Zr7Co6 in R-3m by MACE-MPA-0 (machine-learned potential) => B_0 136 GPa